[DD-r2SCAN] alpha-Al2O3, C(O)–Zr(Al) pair, lowest formation energy configuration for each q (remark: the supercell may bias an open shell's anisotropy; not checked against measurements): algebraically smallest eigenvalue of P_ij, the elastic dipole tensor, in the 0 charge state (positive if the crystal expands) = 21.2 eV, P_2 (q = 0), elastic dipole tensor eigenvalue with P_1 ≤ P_2 ≤ P_3 (positive for expansion) = 27.5 eV, P_1 in the 0 charge state (elastic dipole principal values ordered P_1 ≥ P_2 ≥ P_3, positive for dilatation of the crystal) = 32.6 eV
[hybrid DFT (HSE06)] α-quartz SiO2, F(O)–Mg(Si) pair, lowest formation energy configuration for each q (remark: the supercell may bias an open shell's anisotropy; not checked against measurements): algebraically smallest eigenvalue of P_ij, the elastic dipole tensor, in the 0 charge state (positive if the crystal expands) = -0.3 eV, P_2 (q = 0), elastic dipole tensor eigenvalue with P_1 ≤ P_2 ≤ P_3 (positive for expansion) = 2.5 eV, P_1 in the 0 charge state (elastic dipole principal values ordered P_1 ≥ P_2 ≥ P_3, positive for dilatation of the crystal) = 8.8 eV
[DFT (r2SCAN)] HfSiO4 (space group I41/amd), Al on Si's site next to a vacancy of O, in its lowest form at each charge (remark: not checked against measurements): min eig(P_ij), elastic dipole tensor, q = +1, E_F − E_VBM = 0 (positive for expansion) = -2.3 eV, middle eigenvalue of the elastic dipole tensor, charge state +1, E_F at the valence band maximum (positive for lattice expansion) = 2.9 eV, highest elastic dipole principal value for the defect with charge +1, Fermi level at the top of the valence band (expansion positive) = 13.6 eV
[DD-r2SCAN] HfZrO4 (hafnium zirconium oxide) (space group Pc), Y(Hf)–V(O) pair, ordered alloy, lowest-energy configuration for each charge state (remark: the supercell may bias an open shell's anisotropy; not checked against measurements): algebraically smallest eigenvalue of P_ij, the elastic dipole tensor, in the 0 charge state (positive if the crystal expands) = 5.1 eV, P_2 (q = 0), elastic dipole tensor eigenvalue with P_1 ≤ P_2 ≤ P_3 (positive for expansion) = 6.0 eV, P_1 in the 0 charge state (elastic dipole principal values ordered P_1 ≥ P_2 ≥ P_3, positive for dilatation of the crystal) = 8.6 eV
[DFT (r2SCAN)] diamond cubic Si, S(Si)–O(i) pair, lowest formation energy configuration for each q: min eig(P_ij), elastic dipole tensor, q = +2, E_F − E_VBM = 0 (positive for expansion) = 1.6 eV, middle eigenvalue of the elastic dipole tensor, charge state +2, E_F at the valence band maximum (positive for lattice expansion) = 2.8 eV, highest elastic dipole principal value for the defect with charge +2, Fermi level at the top of the valence band (expansion positive) = 15.9 eV
[DD-r2SCAN] C (space group Fd-3m), Sn on C's site next to interstitial H, in its lowest form at each charge (remark: the pair may not be bound): algebraically smallest eigenvalue of P_ij, the elastic dipole tensor, in the 0 charge state (positive if the crystal expands) = 48.4 eV, P_2 (q = 0), elastic dipole tensor eigenvalue with P_1 ≤ P_2 ≤ P_3 (positive for expansion) = 56.9 eV, P_1 in the 0 charge state (elastic dipole principal values ordered P_1 ≥ P_2 ≥ P_3, positive for dilatation of the crystal) = 83.4 eV
[DD-r2SCAN] zinc-blende ZnS (space group F-43m), Au on Zn's site, in its lowest form at each charge (remark: the spin is unsure; not checked against measurements): min eig(P_ij), elastic dipole tensor, q = +1, E_F − E_VBM = 0 (positive for expansion) = 1.5 eV, middle eigenvalue of the elastic dipole tensor, charge state +1, E_F at the valence band maximum (positive for lattice expansion) = 2.1 eV, highest elastic dipole principal value for the defect with charge +1, Fermi level at the top of the valence band (expansion positive) = 7.7 eV
[DFT (r2SCAN)] monoclinic HfO2 (space group P21/c), Mg on Hf's site next to Si on Hf's site, in its lowest form at each charge (remark: not checked against measurements): min eig(P_ij), elastic dipole tensor, q = -2, E_F − E_VBM = 0 (positive for expansion) = -9.9 eV, middle eigenvalue of the elastic dipole tensor, charge state -2, E_F at the valence band maximum (positive for lattice expansion) = 1.3 eV, highest elastic dipole principal value for the defect with charge -2, Fermi level at the top of the valence band (expansion positive) = 9.2 eV
[hybrid DFT (HSE06)] zinc-blende InP, Mg(In)–S(P) pair, lowest formation energy configuration for each q: algebraically smallest eigenvalue of P_ij, the elastic dipole tensor, in the 0 charge state (positive if the crystal expands) = -1.3 eV, P_2 (q = 0), elastic dipole tensor eigenvalue with P_1 ≤ P_2 ≤ P_3 (positive for expansion) = -1.0 eV, P_1 in the 0 charge state (elastic dipole principal values ordered P_1 ≥ P_2 ≥ P_3, positive for dilatation of the crystal) = -1.0 eV
[DD-r2SCAN] 4H-SiC (space group P63mc), interstitial C next to interstitial F, in its lowest form at each charge (remark: not checked against measurements): min eig(P_ij), elastic dipole tensor, q = -2, E_F − E_VBM = 0 (positive for expansion) = 21.6 eV, middle eigenvalue of the elastic dipole tensor, charge state -2, E_F at the valence band maximum (positive for lattice expansion) = 24.7 eV, highest elastic dipole principal value for the defect with charge -2, Fermi level at the top of the valence band (expansion positive) = 33.6 eV
[DFT (r2SCAN)] diamond-cubic Ge, C(Ge)–In(Ge) pair, lowest formation energy configuration for each q: min eig(P_ij), elastic dipole tensor, q = -1, E_F − E_VBM = 0 (positive for expansion) = -7.8 eV, middle eigenvalue of the elastic dipole tensor, charge state -1, E_F at the valence band maximum (positive for lattice expansion) = -7.8 eV, highest elastic dipole principal value for the defect with charge -1, Fermi level at the top of the valence band (expansion positive) = -6.0 eV
[DFT (r2SCAN)] rock-salt MgO, B(Mg)–Sc(Mg) pair, lowest formation energy configuration for each q (remark: the supercell may bias an open shell's anisotropy; not checked against measurements): min eig(P_ij), elastic dipole tensor, q = +1, E_F − E_VBM = 0 (positive for expansion) = 3.1 eV, middle eigenvalue of the elastic dipole tensor, charge state +1, E_F at the valence band maximum (positive for lattice expansion) = 3.5 eV, highest elastic dipole principal value for the defect with charge +1, Fermi level at the top of the valence band (expansion positive) = 11.7 eV
[DFT (r2SCAN)] Cu2O (space group Pn-3m), Cl on O's site next to Cl on O's site, in its lowest form at each charge (remark: the supercell may bias an open shell's anisotropy; not checked against measurements): min eig(P_ij), elastic dipole tensor, q = +1, E_F − E_VBM = 0 (positive for expansion) = 2.9 eV, middle eigenvalue of the elastic dipole tensor, charge state +1, E_F at the valence band maximum (positive for lattice expansion) = 5.7 eV, highest elastic dipole principal value for the defect with charge +1, Fermi level at the top of the valence band (expansion positive) = 10.1 eV
[hybrid DFT (HSE06)] rhombohedral perovskite AlLaO3, vanadium at an interstitial site, at the lowest point of the migration energy curve (remark: rough, as the host's stress is far from linear; a rival form or path lies close; the supercell may bias an open shell's anisotropy; not checked against measurements): min eig(P_ij), elastic dipole tensor, q = +2, E_F − E_VBM = 0 (positive for expansion) = 16.8 eV, middle eigenvalue of the elastic dipole tensor, charge state +2, E_F at the valence band maximum (positive for lattice expansion) = 20.7 eV, highest elastic dipole principal value for the defect with charge +2, Fermi level at the top of the valence band (expansion positive) = 36.1 eV
[DD-r2SCAN] wurtzite GaN, Be(Ga)–V(N) pair, lowest formation energy configuration for each q (remark: not checked against measurements): min eig(P_ij), elastic dipole tensor, q = +2, E_F − E_VBM = 0 (positive for expansion) = -2.0 eV, middle eigenvalue of the elastic dipole tensor, charge state +2, E_F at the valence band maximum (positive for lattice expansion) = 5.1 eV, highest elastic dipole principal value for the defect with charge +2, Fermi level at the top of the valence band (expansion positive) = 9.3 eV
[hybrid DFT (HSE06)] wurtzite ZnO (space group P63mc), Pt(Zn) center, lowest formation energy configuration for each q (remark: not checked against measurements): min eig(P_ij), elastic dipole tensor, q = +1, E_F − E_VBM = 0 (positive for expansion) = 3.3 eV, middle eigenvalue of the elastic dipole tensor, charge state +1, E_F at the valence band maximum (positive for lattice expansion) = 6.2 eV, highest elastic dipole principal value for the defect with charge +1, Fermi level at the top of the valence band (expansion positive) = 15.5 eV
[hybrid DFT (HSE06)] hexagonal La2O3 (space group P-3m1), Hf(La)–Zr(La) pair, lowest formation energy configuration for each q (remark: the supercell may bias an open shell's anisotropy; not checked against measurements): min eig(P_ij), elastic dipole tensor, q = -1, E_F − E_VBM = 0 (positive for expansion) = -14.6 eV, middle eigenvalue of the elastic dipole tensor, charge state -1, E_F at the valence band maximum (positive for lattice expansion) = -3.9 eV, highest elastic dipole principal value for the defect with charge -1, Fermi level at the top of the valence band (expansion positive) = -2.5 eV
[DFT (r2SCAN)] β-Si3N4 (space group P63/m), Si on N's site next to Ti on Si's site, in its lowest form at each charge (remark: the supercell may bias an open shell's anisotropy; not checked against measurements): algebraically smallest eigenvalue of P_ij, the elastic dipole tensor, in the 0 charge state (positive if the crystal expands) = -7.3 eV, P_2 (q = 0), elastic dipole tensor eigenvalue with P_1 ≤ P_2 ≤ P_3 (positive for expansion) = 13.7 eV, P_1 in the 0 charge state (elastic dipole principal values ordered P_1 ≥ P_2 ≥ P_3, positive for dilatation of the crystal) = 17.7 eV
[DFT (PBEsol)] α-BeO, Cr(i) center, at the lowest point of the migration energy curve (remark: the supercell may bias an open shell's anisotropy; not checked against measurements): algebraically smallest eigenvalue of P_ij, the elastic dipole tensor, in the 0 charge state (positive if the crystal expands) = 23.2 eV, P_2 (q = 0), elastic dipole tensor eigenvalue with P_1 ≤ P_2 ≤ P_3 (positive for expansion) = 23.5 eV, P_1 in the 0 charge state (elastic dipole principal values ordered P_1 ≥ P_2 ≥ P_3, positive for dilatation of the crystal) = 36.3 eV
[DD-r2SCAN] bixbyite In2O3 (space group Ia-3), N on O's site next to Zn on In's site, in its lowest form at each charge (remark: the supercell may bias an open shell's anisotropy; not checked against measurements): min eig(P_ij), elastic dipole tensor, q = +3, E_F − E_VBM = 0 (positive for expansion) = 7.7 eV, middle eigenvalue of the elastic dipole tensor, charge state +3, E_F at the valence band maximum (positive for lattice expansion) = 10.9 eV, highest elastic dipole principal value for the defect with charge +3, Fermi level at the top of the valence band (expansion positive) = 16.5 eV
[hybrid DFT (HSE06)] fluorite CaF2, V(F)–V(F) pair, lowest formation energy configuration for each q (remark: the supercell may bias an open shell's anisotropy; not checked against measurements): min eig(P_ij), elastic dipole tensor, q = -1, E_F − E_VBM = 0 (positive for expansion) = 4.4 eV, middle eigenvalue of the elastic dipole tensor, charge state -1, E_F at the valence band maximum (positive for lattice expansion) = 4.7 eV, highest elastic dipole principal value for the defect with charge -1, Fermi level at the top of the valence band (expansion positive) = 5.9 eV
[DD-r2SCAN] alpha-quartz GeO2, N(O)–Y(Ge) pair, lowest formation energy configuration for each q (remark: the supercell may bias an open shell's anisotropy; not checked against measurements): algebraically smallest eigenvalue of P_ij, the elastic dipole tensor, in the 0 charge state (positive if the crystal expands) = -0.7 eV, P_2 (q = 0), elastic dipole tensor eigenvalue with P_1 ≤ P_2 ≤ P_3 (positive for expansion) = 4.1 eV, P_1 in the 0 charge state (elastic dipole principal values ordered P_1 ≥ P_2 ≥ P_3, positive for dilatation of the crystal) = 12.0 eV
[DFT (PBEsol)] B1 ZrN, Pd(Zr)–V(Zr) pair, at the lowest point of the migration energy curve (remark: a rival form or path lies close; not checked against measurements): algebraically smallest eigenvalue of P_ij, the elastic dipole tensor (positive if the crystal expands) = -3.1 eV, second-largest principal component of the elastic dipole tensor (positive if the defect expands the lattice) = 2.3 eV, largest principal value of the elastic dipole tensor (positive for lattice expansion) = 2.3 eV
[DD-r2SCAN] rutile SnO2 (space group P42/mnm), In(Sn)–Nb(Sn) pair, lowest formation energy configuration for each q (remark: the supercell may bias an open shell's anisotropy; not checked against measurements): min eig(P_ij), elastic dipole tensor, q = +1, E_F − E_VBM = 0 (positive for expansion) = -1.5 eV, middle eigenvalue of the elastic dipole tensor, charge state +1, E_F at the valence band maximum (positive for lattice expansion) = 4.5 eV, highest elastic dipole principal value for the defect with charge +1, Fermi level at the top of the valence band (expansion positive) = 10.8 eV